RbGeBr2I (No. 11), neutral V(I), vs. pure elements, 30 atoms/cell by DFT-r2SCAN → energy of formation 2.33 eV
Au-Ag-Sn-Bi compound Au2Ag2SnBi (No. 107), neutral V(Bi), vs. pure elements, 30 atoms/cell by DFT (LDA) (remark: doubtful: it includes the strain energy of another functional's geometry) → energy of formation 2.00 eV
K2NaCdF6 (potassium sodium cadmium fluoride) (No. 87), neutral V(F) (2-fold site), vs. pure elements, 30 atoms/cell by r2SCAN+SOC → energy of formation 0.84 eV
Ba-Ca compound Ba4Ca5 (No. 139), neutral V(Ca) (next to 6 Ba and 6 Ca), 27-atom cell, Ca-rich growth conditions by DFT (LDA) (remark: doubtful: it includes the strain energy of another functional's geometry) → energy of formation 1.57 eV
Sn3SiGe4 (No. 38), neutral V(Sn) (next to 2 Ge, 1 Si and 1 Sn), vs. pure elements, 32 atoms/cell by r2SCAN+D3(BJ) (remark: doubtful: a label or description may not fit the structure that was computed) → energy of formation 1.94 eV
La-Sc-Pt-Ga compound La2ScPt4Ga3 (No. 115), neutral Pt(Ga) (8-fold site), vs. pure elements, 30 atoms/cell by DFT-r2SCAN → energy of formation -0.03 eV
CsSiTe3 (Cc), neutral Si vacancy (site 1 of 2), 40-atom cell, from the pure elements by DFT-PBEsol → energy of formation 1.22 eV
Ti3InO (titanium indium oxide) (No. 63), neutral Ti(In), vs. pure elements, 30 atoms/cell by r2SCAN+D3(BJ)-ATM → energy of formation 0.65 eV
Y2CS (No. 166), neutral S(i), vs. pure elements, 28 atoms/cell by PET-OMat-S (machine-learned potential) → energy of formation 1.43 eV
Co2Al3 (I4/mmm), neutral Al vacancy (next to 9 Al and 5 Co), 25-atom cell, Al-rich by rMS-RPBEl (remark: doubtful: it includes the strain energy of another functional's geometry) → energy of formation 1.99 eV
NbMo3Se8 (P-6m2), neutral Se vacancy (site 4 of 4), 36-atom cell, from the pure elements by MACE-MPA-0 (machine-learned potential) (remark: doubtful: it includes the strain energy of another functional's geometry) → energy of formation 2.42 eV
Sc6P2S3O (No. 2), neutral V(Sc) (next to 2 O, 1 P and 3 S), vs. pure elements, 36 atoms/cell by DFT-r2SCAN → energy of formation 1.05 eV